Calculations on TlAuS₂ (space group No. 12) with r2SCAN yield an atomic volume of 28 Å3/atom.